Calculated properties

| formula | case | functional | remark | result |
|---|---|---|---|---|
| reaction Ta((CH3)3CN)(N(CH3)2)2(NH)* → Ta((CH3)3CN)(N(CH3)2)2N* + H* on N-terminated ε-TaN(10-11) | - | r2SCAN+rVV10//rev-vdW-DF2 | the same calculation in rev-vdW-DF2 missed its lab check | energy barrier for the surface reaction from the adsorbed initial state 0.90 eV |
| the reaction BHOC(CF3)(CHC(CF3)(O))* → BOC(CF3)(CHC(CF3)(O))* + H* on Cu(111) | - | r2SCAN+rVV10//rev-vdW-DF2 | the same calculation in rev-vdW-DF2 missed its lab check | energy barrier for the surface reaction from the adsorbed initial state 0.79 eV |
| reaction ZrCl2* → ZrCl* + Cl* on Si-terminated ZrSi2(021) (axes c < a < b) | - | rev-vdW-DF2 | this method missed its lab check; the barrier may be too low, as DFT didn't follow the whole path | energy barrier for the surface reaction from the adsorbed initial state 0.86 eV |
| dissociation of adsorbed CHCNCH into adsorbed CHNCC and H on the Al/Co-terminated CoAl(110) surface | - | RPBE//rev-vdW-DF2 | - | energy barrier for the surface reaction from the adsorbed initial state 1.12 eV |
| dissociation of adsorbed CCHCHCCHO into adsorbed CHCCHCHC and O on Rh(211) | - | r2SCAN+rVV10//rev-vdW-DF2 | the same calculation in rev-vdW-DF2 missed its lab check; the slab's lower magnetic state isn't used | energy barrier for the surface reaction from the adsorbed initial state 0.88 eV |
| SiClN(CH₃)₂* → N(CH₃)₂* + SiCl* reaction on nickel-terminated δ-Ni₂Si(100) (axes b < a < c) | - | optB88-vdW//rev-vdW-DF2 | the same calculation in rev-vdW-DF2 missed its lab check | energy barrier for the surface reaction from the adsorbed initial state 1.02 eV |
| reaction MoO2(acac)2* → MoO2(acac)* + acac* on Mo(110) precovered with 9.1 H per nm² | 1.75 nm² cell, acac: acetylacetonate | RPBE//rev-vdW-DF2 | the barrier may be too high, as the path starts above the reactants' lowest state; the path may rise further; only an estimate, as no saddle converged | energy barrier for the surface reaction from the adsorbed initial state 1.48 eV; transition-state energy referenced to the vapor-phase reactant -0.74 eV |
| CH₂CH* → C₂H₂* + H* on the Ni/Si-terminated NiSi(010) surface (lattice parameters b < a < c) | - | r2SCAN+rVV10//rev-vdW-DF2 | the same calculation in rev-vdW-DF2 missed its lab check | energy barrier for the surface reaction from the adsorbed initial state 0.81 eV |